First-principles data

The (100) surface of CrRh2Co (I4/mmm) (3.7 Å film) was studied in PBEsol+DMFT, where its largest long-lived d-shell local moment in the paramagnetic state equals 4.329 Bohr magnetons and its largest instantaneous d-shell magnetic moment equals 4.423 Bohr magnetons.
Within PBEsol+DMFT, intermetallic W$_{3}$Fe$_{4}$Ga (Pmmm) is found to have a largest long-lived d-shell local moment in the paramagnetic state of 1.707 Bohr magnetons and a largest instantaneous d-shell magnetic moment of 2.209 Bohr magnetons.
Within PBEsol+DMFT, TiBr$_{2}$ (titanium bromide) (C2/m) is found to have a largest long-lived d-shell local moment in the paramagnetic state of 0.291 Bohr magnetons and a largest instantaneous d-shell magnetic moment of 1.615 Bohr magnetons.
Within PBEsol+DMFT, the point defect Ni$_{\mathrm{Ge}}$ in Zr$_{4}$Co$_{7}$Ge$_{6}$ (zirconium cobalt germanide) (Im$\bar{3}$m) (substituted fraction x = 1/12) is found to have a largest long-lived d-shell local moment in the paramagnetic state of 0.175 Bohr magnetons and a largest instantaneous d-shell magnetic moment of 1.432 Bohr magnetons.